Calculated properties

compound; case; method; average Zn–O(phosphoryl) bond length [Å]; mean Zn–O(aqua) distance [Å]; hydrogen-bond number N_HB (donor: solute, acceptor: outer waters); H-bond count with outer waters (solute as acceptor)
[Zn(H2PO4)2(H2O)3]⁰(aq); "trigonal bipyramidal, singlet, ligand bound by 2 phosphoryl O, protonated at phosphoryl O ×4; ligand, in any protonation state: phosphate"; B3LYP-D4/C-PCM with 12 explicit outer waters; 2.005; 2.115; 7; 7
aqueous [Zn(C2H6O7P2)(H2O)4]; "octahedral, singlet, ligand bound by 2 phosphoryl O, protonated at alcohol O and phosphoryl O ×2; ligand, in any protonation state: 1-hydroxyethane-1,1-diphosphonate"; B3LYP-D4/C-PCM with 12 explicit outer waters; 2.095; 2.156; 7; 8
aqueous [Zn(C2H5O7P2)(H2O)4]⁻; "octahedral, singlet, ligand bound by 2 phosphoryl O, protonated at alcohol O and phosphoryl O; ligand, in any protonation state: 1-hydroxyethane-1,1-diphosphonate"; B3LYP-D4/C-PCM with 12 explicit outer waters; 2.109; 2.150; 5; 9